DFT results

When HfV2C2Si [P3m1] (-3.6% biaxial strain in the (0001) plane, other dimensions held) is calculated with PET-OMat-S (machine-learned potential), the strain energy is 43.08 meV per atom and the half-trace of the in-plane stress tensor (compression negative) is -17.20 GPa.
When emplectite BiCuS₂ (biaxially strained by +2.4% in the (001) plane) is calculated with PET-OMat-S (machine-learned potential), the strain energy is 4.684 meV per atom and the half-trace of the in-plane stress tensor (compression negative) is 1.327 GPa.
When LuO₆Y₃ [R3, rhombohedral] (biaxially strained by +3.6% in the (0001) plane) is calculated with SevenNet-0 (machine-learned potential), the strain energy is 32.34 meV per atom and the half-trace of the in-plane stress tensor (compression negative) is 9.766 GPa.
We ran PBEsol on In2GaAlO6 [P-6m2] (+1.6% uniaxial strain along [0001]) and found that its strain energy is 1.790 meV per atom and its uniaxial stress (+ tensile, − compressive) is 3.416 GPa.
We ran PET-OMat-S (machine-learned potential) on NbO₈Ti₂W [Pm, monoclinic] (biaxially strained by +3.6% in the (100) plane) and found that its strain energy is 20.22 meV per atom and its half-trace of the in-plane stress tensor (compression negative) is 7.776 GPa.
When rock salt HLi (biaxially strained by -1% in the (111) plane) is calculated with PBE, the strain energy is 0.538 meV per atom and the half-trace of the in-plane stress tensor (compression negative) is -1.117 GPa.
We ran PET-OMat-S (machine-learned potential) on CN₂Nb₃ [P-6m2, hexagonal] (biaxially strained by -3% in the (0001) plane) and found that its strain energy is 41.91 meV per atom and its half-trace of the in-plane stress tensor (compression negative) is -20.84 GPa.
When Cr₂FeS₂Se₂ [C2/m, monoclinic] (biaxially strained by +0.8% in the (001) plane) is calculated with MACE-MPA-0 (machine-learned potential), the strain energy is 0.654 meV per atom and the half-trace of the in-plane stress tensor (compression negative) is 0.745 GPa.
We ran PBE on ordered MgSn₀.₅Ge₀.₅O₃ [R3, rhombohedral] (uniaxial strain ∥ [11-20]: +2%) and found that its strain energy is 3.212 meV per atom and its uniaxial stress (+ tensile, − compressive) is 4.862 GPa.
When In3AlN4 [R3m] (+1.6% biaxial strain in the (0001) plane, other dimensions held) is calculated with GFN1-xTB (tight binding), the strain energy is 4.602 meV per atom and the half-trace of the in-plane stress tensor (compression negative) is 2.762 GPa.
When FeNiPt [P3m1, trigonal] ((0001) plane strained biaxially by +2%, remaining dimensions unchanged) is calculated with PET-OMat-S (machine-learned potential), the strain energy is 14.29 meV per atom and the half-trace of the in-plane stress tensor (compression negative) is 8.251 GPa.
We ran PBEsol on As₂GeZn [R3m, rhombohedral] (under +3.6% shear between [1-100] and [0001]) and found that its strain energy is 2.571 meV per atom and its stress in shear is 1.001 GPa.
When MnPdTe₂ [P-3m1, trigonal] (uniaxial strain ∥ [0001]: -1%) is calculated with SevenNet-0 (machine-learned potential), the strain energy is 0.386 meV per atom and the uniaxial stress (+ tensile, − compressive) is -0.538 GPa.
We ran rigid-ion Morse (force field) on Sr2TiSnO6 [I4/m] (-0.8% uniaxial strain along [100]) (remark: doubtful: this method may have relaxed the cell to another structure than the given one) and found that its strain energy is 0.610 meV per atom and its uniaxial stress (+ tensile, − compressive) is -1.916 GPa.
When Cu₂InO₄Sc [C2/m, monoclinic] (biaxially strained by -2.25% in the (001) plane) is calculated with MACE-MPA-0 (machine-learned potential), the strain energy is 9.416 meV per atom and the half-trace of the in-plane stress tensor (compression negative) is -4.814 GPa.
When ordered Zr₀.₅Ti₀.₅N [P4/mmm, tetragonal] (+1% uniaxial deformation along [001], cell otherwise fixed) is calculated with PET-OMat-S (machine-learned potential), the strain energy is 1.682 meV per atom and the uniaxial stress (+ tensile, − compressive) is 4.733 GPa.